Simulation summary

Within a collision-limit estimate on PBE0-D3(BJ), the gas-phase reaction PMe2Br → PMe2 + Br (remark: not checked against measurements) is found to have an upper limit of log10 k∞ (k∞ in s⁻¹) at 200 °C of -15.4, an upper limit of log10 k∞ (k∞ in s⁻¹) at 300 °C of -9.8 and an upper limit of log10 k∞ (k∞ in s⁻¹) at 400 °C of -5.9.
An O atom (bonded to H and C, and to Al of the surface) of intact adsorbed MeOH on clean α-Al2O3(0001) (adsorbed at an areal density of 0.73/nm²) was studied in r²SCAN on r²SCAN+rVV10 geometries, where its atoms-in-molecules (AIM) charge on O in the ground state equals -1.28 e, its final-state Bader charge of O, including the core-hole charge equals -0.79 e and its number of electrons gained by the adsorbate on core-hole formation from Bader analysis, which overestimates the charge transfer equals 0.13.
iPrOH adsorbed on bare β-Ga2O3(010) (adsorbed without dissociation, 0.73/nm²) was studied in HSE06-D3//r²SCAN+rVV10 (remark: the surface is metastable, as it has a lower form), where its electronic adsorption energy ΔE_ads, exothermic negative equals -2.03 eV.
AlN (wurtzite), Zn content 12.5% and Hf content 12.5% of cation sites (zero pressure, single Al36Zn6Hf6N48 SQS realization, lowest switching path found with all atoms free to move independently, 48 f.u.) was studied in r²SCAN (remark: not checked against measurements), where its polarization reversal barrier equals 68.8 meV per formula unit.
Within r²SCAN+rVV10, the reaction C (second layer) + Si (top layer) → C (top layer) + Si (second layer) (direct exchange between the top two layers; the two bonded atoms swap places directly, with no adatom or vacancy to help) on clean strained-Si (001) surface (2×1, +3.0% in-plane strain) (surface cell area 2.51 nm²) (remark: a bare dimer is flat rather than buckled in some state; a structure isn't fully relaxed; its electronic state is in doubt; on this stretched face a flat dimer may be lower; the path was followed in a higher electronic state; the surface rearranged as it relaxed) is found to have a zero-point correction to the activation barrier (from an intermediate) of -0.01 eV.
An In atom (bonded to 6 O; to 5 O without the defect; 3.08 Å from the defect) at interstitial H (charge +1; as a hydroxyl; nearest metals In at 2.5 Å, In at 2.6 Å, Zn at 2.8 Å, In at 3.1 Å and Ga at 3.3 Å) in amorphous indium gallium zinc oxide with an atomic ratio of In:Ga:Zn = 10:1:1 was studied in r²SCAN (remark: not checked against measurements; a learned potential made the glass; without the cell's charged background, about 0.2 eV higher per unit of positive charge; with the core hole its sign may differ), where its In 1s BE shift (initial state only) vs. mean In BE of the defect-free film equals 0.34 eV and its initial-state In 1s core-level shift (CLS) from the same atom's binding energy in the pristine structure equals -0.04 eV.
a freestanding AlN thin film with (11-20) orientation and 3 cation layers derived from the wurtzite structure (P63mc) (pristine surface) was studied in r²SCAN+rVV10 (remark: not checked against measurements; the k-mesh can miss a band edge), where its mean IE of the two faces equals 5.56 eV, its electron affinity averaged over both surfaces equals 3.04 eV and its calculated electronic band gap (counting any surface states) equals 2.52 eV.
Within r²SCAN+rVV10//rev-vdW-DF2, the I-transfer step from adsorbed AlHI to the Cu(111) surface, AlHI* → AlH* + I* (remark: this method puts whole depositions too far uphill; an adsorbate has partly split) is found to have a reaction energy at infinite separation of the adsorbed species of -0.06 eV.
Within LDA on r²SCAN+rVV10 geometries, a short-circuited metal-ferroelectric-metal stack of orthorhombic Pca2_1 ZrO2(001) with SrO-terminated SrVO3(001) on both sides (8 cation planes thick, cubic perovskite SrVO3 strained to fit the film, abrupt single-domain model, polarization counted from cubic fluorite) (remark: the same calculation in r2SCAN+rVV10 missed its lab check; the electrode is strained by up to 6.3%; sensitive to spin; includes any change in the interface's bonding) is found to have a change in the interfacial barrier E_C − E_F on ferroelectric switching (P away from minus toward the electrode) of -0.22 eV.
Within PW6B95-D3(BJ)//ωB97X-D3(BJ), the gas-phase reaction HfCpCl3 + Si(OCH3)(OSiH3)3 → Hf(CH3O)CpCl2 + SiCl(OSiH3)3 (second reactant: a molecular model of a methoxy group; surface modeled: silica) (remark: not checked against measurements) is found to have a molar reaction enthalpy Δ_rH at T = 298 K of 30.4 kJ/mol.
orthorhombic LuCoGe2 (space group Cmcm, No. 63) (crystal structure from r2SCAN, cell edges a, c, b in order of increasing length) was studied in HSE, where its ballistic-limit conductance per cross-sectional area, current crossing the (111) plane equals 0.662 ×10¹⁵ S/m².
An ordered monolayer of the thiol C8H18S (R-SH → RS* + H*, R = octyl, H* on a surface anion) on bare rutile TiO2(110) was studied in rev-vdW-DF2 (remark: this kind of calculation missed its lab check; sensitive to the slab's thickness; at one density or more, not every molecule is bonded to the surface; at one density or more, protons moved, so the layer isn't quite the equation's product), where its surface coverage that minimizes the energy per molecule (out of 2.61, 3.49 and 5.23) equals 2.61 molecules/nm².
gaseous InF2I (name: difluoroiodoindium) was studied in ωB97M-V//ωB97X-D3(BJ) (remark: not checked against measurements), where its first vertical ionization energy equals 10.61 eV, its adiabatic IP equals 10.10 eV and its adiabatic electron affinity equals 2.41 eV.
An O atom (bonded to 1 In and 3 Zn; 3.31 Å from the defect) at an O vacancy holding two H (charge +2; as one H on metal and a hydroxyl; the missing O was bonded to 1 In, 1 Ga and 2 Zn; nearest metals Ga at 1.8 Å, In at 2.1 Å, Zn at 2.4 Å, Zn at 2.5 Å and In at 3.5 Å) in amorphous InGaZnO4 cooled from the melt at 270 K/ps was studied in HSE06 on r²SCAN geometries (remark: such values missed their lab check; a learned potential made the glass), where its electric quadrupole coupling constant C_Q of the O-17 nucleus equals 2.78 MHz.
Within B3LYP-D4/C-PCM with 12 explicit outer waters, the aqueous [MoO2(C2O4)(OH)(H2O)]⁻ ion (octahedral, singlet, ligand bound by 2 carboxyl O; ligand, in any protonation state: oxalate) is found to have a mean molybdenum–carboxyl oxygen bond length of 2.108 Å, a d_avg(Mo=O) of 1.716 Å, a Mo–O(H) bond length (avg.) of 1.892 Å, a mean bond length ⟨Mo–O_w⟩ of 2.363 Å, a hydrogen-bond number N_HB (donor: solute, acceptor: outer waters) of 3 and a total number of HBs accepted from the outer solvating waters of 7.
H interstitial migration in cubic hafnium nitride (HfN) (space group Fm-3m, No. 225) (at the highest-energy saddle point for 3D diffusion, H coordinated by 2 Hf and 2 N) was studied in r²SCAN, where its lower vibrational energy ħω of H perpendicular to the migration path (host atoms fixed) equals 144 meV and its energy ħω of the higher of the two H modes transverse to the diffusion path (frozen lattice) equals 356 meV.
cleavage of Ti(CH3)Cl2* into TiCl2* and CH3* on γ-TiAl(110) terminated by Al was studied in rev-vdW-DF2 (remark: the saddle has no imaginary mode on a rigid slab; the saddle is mainly another motion than the bond's breaking), where its Ti-C separation at the saddle point for the dissociating bond equals 3.97 Å, its net Bader charge on the adsorbate in the activated complex equals -1.26 e and its zero-point energy correction to the forward activation energy equals -0.02 eV.
Within r²SCAN+rVV10, the etch step (*Si)2(*SiF)SiF + H2O(g) + H2O(g) → (*Si)2(*SiF)Si(OH) + HF(g) + H2O(g) (H2O replacing F, with a second H2O as the proton's relay) on (100) silicon with a 2×1 dimer reconstruction and every dimer atom singly F-terminated (1.18 nm² supercell) (remark: its k-points omit Γ, so the gap may be too wide) is found to have a highest occupied level of the slab relative to the vacuum level before reaction of -6.77 eV, a slab conduction band minimum (CBM) including surface states, relative to vacuum, before reaction of -5.34 eV, a position of the slab's highest occupied electronic level after the step and loss of any gaseous product (vacuum level set to zero) of -6.40 eV and a lowest unoccupied energy level of the slab relative to vacuum after the reaction step and removal of any gaseous product of -4.98 eV.
solid Ga(C7H9N)Cl2H (C7H9N has SMILES Cc1cncc(C)c1) (molecular crystal, space group P21/c, Z = 4 in the primitive cell) was studied in r²SCAN+rVV10//rev-vdW-DF2 (remark: the same calculation in rev-vdW-DF2 missed its lab check on differences between like compounds; melting and decomposition are ignored), where its base-10 logarithm of the vapor pressure in Pa at 25 °C equals -4.0, its base-10 logarithm of the vapor pressure in Pa at 100 °C equals 0.1, its base-10 logarithm of the vapor pressure in Pa at 150 °C equals 2.1, its base-10 logarithm of the vapor pressure in Pa at 200 °C equals 3.6 and its temperature for a sublimation pressure of 1 Torr equals 425 K.
Within r²SCAN on HSE06 geometries, the V_O–H_i center in hafnon (hafnium silicate) (charge -2, spin 1/2, about C1 symmetry, nucleus: H with 2 Hf at 1.86 to 2.02 Å, 1 Si at 2.01 Å and 1 O at 2.11 Å, part of the defect, 1.86 Å from the atom with the most spin) is found to have an isotropic hyperfine constant a of the ¹H nucleus of -8.54 MHz, a ¹H anisotropic hyperfine constant b (A∥ = a + 2b) of -5.96 MHz and a Voronoi spin population of the atom of 0.120 electrons.
Within GGA-PBEsol, the band of the antisymmetric Hf-O stretch of OH bonded to two Hf (mixed with the skeletal bend at Hf bonded to N and six O; 4 modes per cell) on aminated monoclinic HfO2(001), with 3.8 bridging NH2 and 3.8 bridging OH per nm² (1.1 nm² cell) (remark: not checked against measurements; less sure, as it couples to atoms that were held; rough, from few k-points) is found to have an infrared band strength per cell, summed over the two in-plane axes of 1600 km/mol.
the sublimation reaction 2 ZnCl2(s) → Zn2Cl4(g) (framework structure, space group I-42d, 2 formula units per primitive cell) was studied in rev-vdW-DF2 (remark: this method missed its lab check on differences between like compounds), where its zero-point energy change on sublimation equals -3.6 kJ/mol.
Within rev-vdW-DF2, MoO(OH)Br2* → MoOBr2* + OH* on the Mo/N-terminated β-Mo2N(001) surface (remark: this method missed its lab check) is found to have an activation energy from the adsorbed reactant of 1.00 eV.
Within PBEsol on HSE06 geometries, Al on Hf's site next to a vacancy of O in HfZrO4 (space group Pc) (polar orthorhombic phase, Hf and Zr in alternate (001) planes, charge +2, spin 1/2, on the O site with 2 Hf and 2 Zr at a mean 2.19 Å, about C1 symmetry, nucleus: Hf with 7 O at 2.05 to 2.29 Å, 3.75 Å from the atom with the most spin) (remark: the isotropic part lacks core polarization) is found to have an A_iso(¹⁷⁷Hf) of -7.96 MHz and an axial part (A∥ − A_iso)/2 of the ¹⁷⁷Hf hyperfine tensor of 0.27 MHz.
Within r²SCAN+rVV10, initially bare α-quartz SiO2(0001), closed by siloxane bridges, after adsorbing 2.8 HCl per nm² (1.44 nm² cell) (remark: a rebuilt layer, which a real surface needn't reach) is found to have a vacuum-referenced VBM of the slab's upper half of -8.32 eV and a conduction band minimum of the slab's upper half relative to vacuum of -2.17 eV.
Within B2GP-PLYP-D3(BJ)//ωB97X-D3(BJ), the gas-phase ion-pair formation e⁻ + RhCp(OH2) → Rh(OH2)⁺ + Cp⁻ + e⁻ (remark: not checked against measurements; a structure keeps a stray imaginary mode) is found to have a thermochemical threshold E_th(0 K) of 7.88 eV.
Within GGA-PBEsol, the vacancy-mediated jump of one Sn solute atom into an adjacent vacant W site in cubic tungsten (W) (space group Im-3m, No. 229) (jump vector (0.5, 0.5, 0.5) in fractional coordinates, jump length 2.74 Å) (remark: not checked against measurements) is found to have a forward hop barrier of 0.44 eV.
Within PBE0-D3(BJ)//ωB97X-D3(BJ), the unimolecular gas-phase decomposition of C(OH)2 to C(OH) + OH (remark: not checked against measurements) is found to have a BDE at 0 K of 4.61 eV.
the gas-phase electron–BCl2Br collision process yielding the BCl2⁺ fragment ion, a neutral Br atom and 2 free electrons was studied in B2GP-PLYP-D3(BJ)//ωB97X-D3(BJ) (remark: not checked against measurements), where its thermochemical threshold E_th(0 K) equals 11.52 eV.
Within transition-state theory on ωB97M-V//PBE0-D3(BJ), the gas-phase reaction ZnH(OiPr) → ZnH2 + Me2CO (remark: not checked against measurements) is found to have a log10(k∞/s⁻¹) at 200 °C of -1.5, a log10(k∞/s⁻¹) at 300 °C of 1.1 and a log10(k∞/s⁻¹) at 400 °C of 3.0.
An O atom (bonded to 2 In and 1 Ga; 3.59 Å from the defect) at an O vacancy (charge 0; the missing O was bonded to 2 In and 2 Ga; nearest metals In at 2.0 Å, In at 2.0 Å, Ga at 2.1 Å, Ga at 2.5 Å and Ga at 3.1 Å) in non-crystalline In-Ga oxide of metal composition In:Ga = 1:5 was studied in r²SCAN (remark: not checked against measurements; a learned potential made the glass; with the core hole its sign may differ), where its O 1s BE shift (initial state only) vs. mean O BE of the defect-free film equals -0.24 eV and its initial-state O 1s core-level shift (CLS) from the same atom's binding energy in the pristine structure equals -0.07 eV.
Within DFT-LDA, wurtzite AlN with Ca on 12.5% of the cation sites and compensating vacancies on 4.17% of the N sites (stress-free, one quasi-random Al42Ca6N46 cell) (remark: the same calculation in r2SCAN+rVV10 missed its lab check) is found to have an ε_∞ perpendicular to c of 5.07 and a high-frequency dielectric constant parallel to the c axis of 5.28.